Computed values

1. La2YSbAs [Pmc21]: PET-MAD-S 1.6 (machine-learned potential) VRH shear modulus G 34.42 GPa, Young's modulus (Voigt–Reuss–Hill average) 86.52 GPa, Voigt-Reuss-Hill Poisson ratio ν_VRH 0.257, polycrystalline longitudinal sound velocity 4.075 km/s, polycrystalline transverse sound velocity 2.332 km/s, θD from the mean sound velocity 249.5 K
2. Sb2S2Se [R-3m]: rev-vdW-DF2 electron effective mass m* 0.16 m₀